DFT results

crystal	symmetry	theory	min. optical phonon freq. at Γ (imag. as negative) [cm⁻¹]
AcKSeTe	No. 160	DFT (PBEsol)	80.60
Al2PAs	Pca21	DFT (PBEsol)	90.43
Ni₃Fe₂Mn	No. 12	MACE-MPA-0 (machine-learned potential)	106.4
Ga2AlAs3	P31m	PET-MAD-S 1.6 (machine-learned potential)	67.59
BaCu4P2	C2/m	PET-OMat-S (machine-learned potential)	67.10
In₂CuAsTe₂	No. 119	DFT (PBEsol)	40.19
CrSb3S8	R-3m	rVV10	60.36
Ag₂ThBa₂Se₅	No. 12	PET-OMat-S (machine-learned potential)	35.93
Cu₂GeS₂Se	No. 44	DFT (PBEsol)	67.54
LaIrAl	P-62m	DFT (PBEsol)	68.21
CuNiPd	No. 107	DFT (PBEsol)	154.3
CoAlF6	R-3	DFT (PBEsol)	109.4
AlBi₂ScO₆	No. 14	r2SCAN meta-GGA	41.04
CuNi₂Co	No. 123	DFT (PBEsol)	152.6
Ag₄Pd₂Ba	No. 139	DFT (PBEsol)	65.78
Al₃Co₄Fe	No. 123	PET-OMat-S (machine-learned potential)	121.9